tetragonal AuCr2Ni (P4/mmm, #123) was studied in GGA-PBEsol, where its formation enthalpy equals 0.17 eV per atom.
Within rVV10, monoclinic ordered Zr0.5Ti0.5Se2 (C2, #5) is found to have a formation enthalpy of -1.18 eV per atom.
tetragonal AgAlGaLiS4 (I-4, #82) was studied in HSE, where its formation enthalpy equals -1.04 eV per atom.
Within MACE-MPA-0 (machine-learned potential), EuIn2 (Imma) is found to have a formation enthalpy of -0.48 eV per atom.
trigonal GePb3Sn2 (P3m1, #156) was studied in GGA-PBEsol, where its formation enthalpy equals 0.23 eV per atom.
Within SevenNet-0 (machine-learned potential), orthorhombic GeO4Zr (Pmmm, #47) is found to have a formation enthalpy of -2.38 eV per atom.
Within r²SCAN, Mg4Zn3CdTe8 (C2) is found to have a formation enthalpy of -0.80 eV per atom.
Within SevenNet-l3i5+D3(BJ) (machine-learned potential), In6GaSb7 (R3) is found to have a formation enthalpy of -0.04 eV per atom.
AuCuSe (Cmcm) was studied in MACE-MPA-0 (machine-learned potential), where its formation enthalpy equals -0.06 eV per atom.
TiNbMn4 (F-43m) was studied in r2SCAN+rVV10 (remark: doubtful: it includes the strain energy of another functional's geometry), where its formation enthalpy equals -0.05 eV per atom.
rhombohedral AsInSZn (R3m, #160) was studied in HSE, where its formation enthalpy equals -0.56 eV per atom.
orthorhombic ordered AlAs0.75Sb0.25 (I212121, #24) was studied in GGA-PBEsol, where its formation enthalpy equals -0.33 eV per atom.
monoclinic Pt2S4Te2Zr (C2/m, #12) was studied in GGA-PBEsol, where its formation enthalpy equals -0.58 eV per atom.
tetragonal Au3NbTe4 (P-42m, #111) was studied in rSCAN (remark: doubtful: it includes the strain energy of another functional's geometry), where its formation enthalpy equals -0.13 eV per atom.
rhombohedral BaF6Os (R-3, #148) was studied in HSE, where its formation enthalpy equals -2.72 eV per atom.
monoclinic Sn2TaTe8Zr (P2/m, #10) was studied in DFT-LDA (remark: doubtful: it includes the strain energy of another functional's geometry), where its formation enthalpy equals -0.31 eV per atom.